First-principles data

compound  space group  case  theory  remark  result
delta-Pd2Al3  No. 164  -  r²SCAN + Boltzmann transport  this method missed its lab check  ρ_ph along the a axis at 373 K 7.27 μΩ·cm; phonon-limited electrical resistivity along c at 373 K 10.1 μΩ·cm; average electrical resistivity over crystal directions at 373 K, phonon scattering only 8.02 μΩ·cm
amorphous HfO2 with 6.7×10¹⁴ OH/cm²  -  reaction MoO2Cl2 → MoO2Cl* + Cl* at a full inhibitor layer of butylphosphonic acid (bound by BuPO3H2 + OH* → PC4H10O3* + H2O; 3.3 per nm²), simulation cell cross-section 1.19 nm²  optB88-vdW//r²SCAN+rVV10  not checked against measurements; an unconfirmed saddle; one patch of a glass that a learned potential made  ΔE‡ relative to the separated reactants -0.03 eV; ΔE‡ (from the adsorbed state) 0.74 eV; change in transition-state energy due to the inhibitor (inhibited − uninhibited, most favorable site on each) 1.48 eV
reaction CH3CH2C(O)CHCHCHCH* + O* → CH3CH2C(O)CCHCHCH* + OH* on the Co(0001) surface  -  -  harmonic transition-state theory on r²SCAN+rVV10//rev-vdW-DF2  the same calculation in rev-vdW-DF2 missed its lab check on barriers; its magnetic state may differ from rev-vdW-DF2's  log10 of the forward reaction rate per site in s⁻¹ at unit coverages and 200 °C -1.0; log10 of the forward reaction rate per site in s⁻¹ at unit coverages and 300 °C 1.5; log10 of the forward reaction rate per site in s⁻¹ at unit coverages and 400 °C 3.3; log10 of the reverse rate constant in s⁻¹ at 300 °C, per site at unit coverages 0.5
Ge:In (Fd-3m, [In] = 8.1×10²⁰ cm⁻³, 1.85% of Ge sites)  -  periodic neutral impurities, r2SCAN lattice of the undoped host, spin-orbit coupling neglected, conduction band minimum taken at the L point  r2SCAN meta-GGA  the same calculation in HSE06 missed its lab check; the band edge that is followed isn't the host's outermost in this method  calculated change in E_g with doping (host-like valence edge to host-like conduction edge) -0.104 eV
V_O in a-In-Ga-Zn-O (In:Ga:Zn = 1:4:1)  -  Fermi energy at E_C, chemical potential set by ½O2  DD-PBE0  a learned potential made the glass; not checked against measurements  standard deviation over samples of the formation energy at the most stable site, charge +2 0.36 eV; standard deviation over samples of the formation energy at the most stable site, charge 0 0.27 eV
gas-phase dissociative ionization e⁻ + InMe2(SMe) → InMe(SMe)⁺ + CH3 + 2 e⁻  -  -  PBE0-D3(BJ)//ωB97X-D3(BJ)  not checked against measurements  thermodynamic threshold energy at 0 K 8.88 eV
gas-phase reaction Hf(CH3O)(MeCp)2(CH3) + B(OH)(OSiH3)2 → Hf(OB(OSiH3)2)(CH3O)(MeCp)(CH3) + MeCpH  -  second reactant: a molecular model of boron's hydroxyl; surface modeled: silica; MeCpH: 1-methylcyclopentadiene  ωB97X-D3(BJ)  -  reaction entropy change ΔS at 298 K and a pressure of 1 bar 12.8 J/(mol K); ΔZPVE from reactants to products -7.2 kJ/mol
CH3CH2O adsorbate on Ru(0001)  -  -  rev-vdW-DF2  this method missed its lab check  formation energy referenced to gas-phase CH4, H2O and H2 0.70 eV
Fe single atom on pristine GaS monolayer, free-standing  -  -  r²SCAN+rVV10  not checked against measurements  energy barrier for passing through the monolayer from its lowest-energy site 2.05 eV
isolated Cd⁰–Hg⁰ atom pair  -  lowest electronic state found, head-on collision, vs. center-of-mass energy  scalar-relativistic r²SCAN  not checked against measurements  closest-approach distance at 1 eV 2.362 Å; closest-approach distance at 3 eV 2.121 Å; closest-approach distance at 10 eV 1.838 Å; closest-approach distance at 30 eV 1.575 Å; closest-approach distance at 100 eV 1.281 Å; closest-approach distance at 300 eV 1.017 Å
Al3Li  Pm-3m  antisite disorder, long-range order parameter 0.74, where 1 is ordered and 0 random  r²SCAN on PBEsol geometries  -  approximate percentage of the projected density of states at E_F on Li atoms 14 %; approximate percentage of the projected density of states at E_F on Al atoms 86 %
a-SiO2 surface at a coverage of 4.1 OH/nm²  -  band of the symmetric N-C stretch of CH3 bonded to N (mixed with the rock of CH3 bonded to N; one mode per cell) at the reacting site after the step O-H* + SiMe3(NMe2) → O-SiMe2(NMe2)* + CH4, supercell cross-section 1.5 nm²  r²SCAN+rVV10  one small patch, and a learned potential made the glass; noisy force constants; the product may have lower forms  interatomic force constant along the bond axis, from the Cartesian Hessian 18.3 eV/Å²; contribution of the assigned motion to the band 47 %